- ZB gallium monoarsenide, gallium–vacancy complex (Ga_As–V_As), overall spin moment 1 μB when the defect charge is -2, 0 μB when it is -3, metastable arrangement when it is -2: r2SCAN (remark: one charge is never the lowest (negative U); the same atoms are lower as another defect; such barriers missed their lab check, and real ones can be far lower) classical capture barrier from the configuration-coordinate curves (electron capture at charge -2) 0.00 eV, Marcus capture barrier (electron capture at charge -2) 0.00 eV, Marcus capture barrier (hole capture at charge -3) 0.75 eV
- rutile TiO2 (P42/mnm), Mn on Ti's site, net spin 4 μB at charge +1 and 3 μB at charge 0: DD-r²SCAN (remark: the same atoms are lower as another defect; depends on the cell's size; the host also self-traps holes; from an extrapolated curve; such barriers missed their lab check, and real ones can be far lower) classical capture barrier from the configuration-coordinate curves (hole capture at charge 0) 0.12 eV, Marcus capture barrier (hole capture at charge 0) 0.12 eV
- monoclinic hafnium(IV) oxide (P2₁/c), niobium–silicon complex (Nb_Hf–Si_Hf), overall spin moment 1 μB when the defect charge is 0, 2 μB when it is -1, metastable arrangement when it is -1: DD-r²SCAN (remark: from an extrapolated curve; such barriers missed their lab check, and real ones can be far lower) classical capture barrier from the configuration-coordinate curves (electron capture at charge 0) 0.02 eV
- alpha-aluminum(III) oxide (R3̄c), iron in an interstitial position, net magnetization 1 μB (q = -1), 2 μB (q = -2): DD-r²SCAN (remark: one charge is never the lowest (negative U); the spin is unsure; a lower electronic state was found; the carrier changes its orbital on the way; one vibration describes it poorly; from an extrapolated curve; such barriers missed their lab check, and real ones can be far lower) classical capture barrier from the configuration-coordinate curves (electron capture at charge -1) 0.14 eV, Marcus capture barrier (electron capture at charge -1) 0.00 eV
- HfZrO4 (Pc), S on O's site, on the O site with 2 Hf + 2 Zr neighbours at a mean 2.19 Å, net spin 1 μB at charge +5 and 0 μB at charge +4, in a metastable form at charge +5: r2SCAN (remark: it has rearranged away from the named sites; one charge is never the lowest (negative U); an unsure charge correction; one charge would lose its carrier to a band; a lower structure may be missing; the host also self-traps holes; such barriers missed their lab check, and real ones can be far lower) classical capture barrier from the configuration-coordinate curves (hole capture at charge +4) 0.50 eV
- cubic yttrium sesquioxide, antimony-for-yttrium substitution, at the Y site with 6 O neighbors (average distance 2.28 Å), spin moment 0 μB in the +2 charge state and 1 μB in the +1 charge state: r2SCAN (remark: one charge is never the lowest (negative U); from an extrapolated curve; such barriers missed their lab check, and real ones can be far lower) classical capture barrier from the configuration-coordinate curves (electron capture at charge +2) 0.18 eV
- α-quartz silicon(IV) oxide, phosphorus–hydrogen complex (P_Si–Hᵢ), overall spin moment 1 μB when the defect charge is -1, 0 μB when it is -2, metastable arrangement when it is -2: DD-r²SCAN (remark: one charge is never the lowest (negative U); a lower electronic state was found; the pair isn't bound at some charges; one vibration describes it poorly; such barriers missed their lab check, and real ones can be far lower) classical capture barrier from the configuration-coordinate curves (electron capture at charge -1) 0.34 eV, Marcus capture barrier (electron capture at charge -1) 0.23 eV
- rutile germanium(IV) oxide, scandium-for-germanium substitution, net magnetization 1 μB (q = 0), 0 μB (q = -1): HISS (remark: such barriers missed their lab check, and real ones can be far lower) classical capture barrier from the configuration-coordinate curves (electron capture at charge 0) 1.18 eV
- wurtzite gallium mononitride, scandium–nitrogen complex (Sc_Ga–Nᵢ), net magnetization 1 μB (q = 0), 0 μB (q = -1): r2SCAN (remark: such barriers missed their lab check, and real ones can be far lower) classical capture barrier from the configuration-coordinate curves (electron capture at charge 0) 0.08 eV, Marcus capture barrier (electron capture at charge 0) 0.04 eV, classical capture barrier from the configuration-coordinate curves (hole capture at charge -1) 0.68 eV, Marcus capture barrier (hole capture at charge -1) 0.27 eV
- m-zirconium(IV) oxide, native zirconium interstitial, overall spin moment 0 μB when the defect charge is 0, 1 μB when it is -1, metastable arrangement when it is 0: HSE06 (remark: the carrier changes its orbital on the way; one vibration describes it poorly; from an extrapolated curve; such barriers missed their lab check, and real ones can be far lower) classical capture barrier from the configuration-coordinate curves (electron capture at charge 0) 0.13 eV, Marcus capture barrier (electron capture at charge 0) 0.06 eV
- ZrSiO4 (I41/amd), vacancy of Si, net spin 0 μB at charge -2 and 1 μB at charge -3, in a metastable form at charge -2: r2SCAN (remark: one charge is never the lowest (negative U); a lower electronic state was found; the carrier changes its orbital on the way; one vibration describes it poorly; from an extrapolated curve; such barriers missed their lab check, and real ones can be far lower) classical capture barrier from the configuration-coordinate curves (electron capture at charge -2) 0.03 eV
- hexagonal lanthanum sesquioxide, silicon-for-lanthanum substitution, net magnetization 0 μB (q = +1), 1 μB (q = 0): HSE06 (remark: one charge is never the lowest (negative U); depends on the cell's size; from an extrapolated curve; such barriers missed their lab check, and real ones can be far lower) classical capture barrier from the configuration-coordinate curves (electron capture at charge +1) 0.05 eV, Marcus capture barrier (electron capture at charge +1) 0.06 eV
- diamond cubic elemental silicon (Fd3̄m), arsenic–nickel complex (As_Si–Niᵢ), net magnetization 0 μB (q = +1), 1 μB (q = 0): HISS (remark: the pair isn't bound at some charges; depends on the cell's size; from an extrapolated curve; such barriers missed their lab check, and real ones can be far lower) classical capture barrier from the configuration-coordinate curves (electron capture at charge +1) 0.00 eV
- 2H-aluminium nitride, carbon-for-aluminum substitution, overall spin moment 0 μB when the defect charge is -1, 1 μB when it is -2, metastable arrangement when it is -1: HSE06 (remark: it has rearranged away from the named sites; one charge is never the lowest (negative U); the carrier changes its orbital on the way; one vibration describes it poorly; such barriers missed their lab check, and real ones can be far lower) classical capture barrier from the configuration-coordinate curves (electron capture at charge -1) 0.70 eV
- β-gallium sesquioxide, zinc-for-gallium substitution, on Ga bonded to 4 O at 1.84 Å on average, magnetization 1 μB per cell at charge 0 and 0 μB per cell at charge -1, not the lowest-energy form at charge -1: HISS (remark: the host also self-traps holes; from an extrapolated curve; such barriers missed their lab check, and real ones can be far lower) classical capture barrier from the configuration-coordinate curves (hole capture at charge -1) 0.02 eV
- alpha-beryllium monoxide, boron-for-beryllium substitution, overall spin moment 1 μB when the defect charge is -2, 0 μB when it is -3, metastable arrangement when it is -3: DD-r²SCAN (remark: it has rearranged away from the named sites; one charge is never the lowest (negative U); such barriers missed their lab check, and real ones can be far lower) classical capture barrier from the configuration-coordinate curves (electron capture at charge -2) 0.00 eV, Marcus capture barrier (electron capture at charge -2) 0.00 eV
- beta-Si3N4 (P63/m), B on Si's site next to C on N's site, on the N site with 3 Si neighbours at a mean 1.73 Å, net spin 0 μB at charge +2 and 1 μB at charge +1: HSE06 (remark: such barriers missed their lab check, and real ones can be far lower) classical capture barrier from the configuration-coordinate curves (hole capture at charge +1) 0.33 eV
- 3C-carborundum (F4̄3m), aluminum-for-silicon substitution, net magnetization 1 μB (q = 0), 0 μB (q = -1): HSE06 (remark: such barriers missed their lab check, and real ones can be far lower) classical capture barrier from the configuration-coordinate curves (electron capture at charge 0) 1.28 eV
- bixbyite In2O3 (Ia-3), Zn on In's site next to interstitial H, on the In site with 6 O neighbours at a mean 2.19 Å, net spin 1 μB at charge +1 and 0 μB at charge 0, in a metastable form at charge 0: r2SCAN (remark: such barriers missed their lab check, and real ones can be far lower) classical capture barrier from the configuration-coordinate curves (electron capture at charge +1) 0.42 eV
- zinc-blende indium monophosphide (F4̄3m), niobium-for-indium substitution, net magnetization 1 μB (q = +1), 2 μB (q = 0): HSE06 (remark: such barriers missed their lab check, and real ones can be far lower) classical capture barrier from the configuration-coordinate curves (electron capture at charge +1) 0.62 eV, Marcus capture barrier (electron capture at charge +1) 0.58 eV, Marcus capture barrier (hole capture at charge 0) 0.40 eV
- BN (F-43m), Cr on B's site, net spin 3 μB at charge 0 and 4 μB at charge -1: r2SCAN (remark: the carrier changes its orbital on the way; from an extrapolated curve; such barriers missed their lab check, and real ones can be far lower) classical capture barrier from the configuration-coordinate curves (electron capture at charge 0) 0.17 eV
- indium gallium zinc oxide (P2/m), silicon–vacancy complex (Si_Ga–V_In), with an ordered cation distribution, In sublattice site surrounded by 6 O at 2.19 Å on average, net spin moment 2 μB when the charge is 0 and 1 μB when it is -1: HSE06 (remark: one charge is never the lowest (negative U); the same atoms are lower as another defect; the carrier changes its orbital on the way; from an extrapolated curve; such barriers missed their lab check, and real ones can be far lower) classical capture barrier from the configuration-coordinate curves (electron capture at charge 0) 0.12 eV, Marcus capture barrier (electron capture at charge 0) 0.18 eV, classical capture barrier from the configuration-coordinate curves (hole capture at charge -1) 0.00 eV, Marcus capture barrier (hole capture at charge -1) 0.00 eV
- periclase (magnesium monoxide), manganese-for-magnesium substitution, net magnetization 3 μB (q = +2), 4 μB (q = +1): r2SCAN (remark: the carrier changes its orbital on the way; from an extrapolated curve; such barriers missed their lab check, and real ones can be far lower) classical capture barrier from the configuration-coordinate curves (electron capture at charge +2) 1.36 eV
- zinc-blende GaP (F-43m), Sn on P's site, net spin 1 μB at charge 0 and 0 μB at charge -1: r2SCAN (remark: such barriers missed their lab check, and real ones can be far lower) classical capture barrier from the configuration-coordinate curves (electron capture at charge 0) 1.54 eV, Marcus capture barrier (hole capture at charge -1) 0.06 eV